Computed values

Ta2VIr3Rh3Zn3 in Imm2; LDA (remark: doubtful: it includes the strain energy of another functional's geometry); mixing enthalpy with respect to I4̄m2 TaIrRhZn and I4̄m2 VIrRhZn 0.752 meV per atom